DFT results

Formula & Symmetry & Case & Theory & Remark & Magnetization M [μB per atom] \\
\hline
tetragonal BaMnPF & P4/nmm & - & DFT-LDA & - & 0.91 \\
monoclinic MoInO₄(001) surface & P2₁/c & 7.3 Å film & HSE & - & 0.00 \\
monoclinic Co₂Ag₂Cu(001) surface & C2/m & 11.0 Å film & r²SCAN & - & 0.74 \\
orthorhombic Ni₅Ge & Cmmm & - & v2-sregTM & - & 0.27 \\
trigonal Fe₂CoNi₃ & P-3m1 & - & HSEsol & - & 1.68 \\
tetragonal K₂RuCl₄Br₂(100) surface & I4/mmm & 10.4 Å film & vdW-DF-C09 & - & 0.22 \\
orthorhombic CrGa₂Sb₂ & Ibam & - & GGA-PBEsol & - & 0.39 \\
MnFeS3 & P21/m & - & GGA-PBEsol & - & 0.66 \\
orthorhombic V₂TaNbO₈ & Immm & - & SCAN+rVV10 & - & 0.33 \\
rhombohedral MnHgTe₂(11-20) surface & R-3m & 7.6 Å film & r²SCAN & - & 0.89 \\
trigonal PbRuTeO₆(11-20) surface & P312 & 7.9 Å film & HSE & - & 0.07 \\
tetragonal Mn₂Co₄Ga₂C & I4/mmm & - & r²SCAN & doubtful: it relaxed to a cell whose proportions differ from the given one's by over 8% & 1.11 \\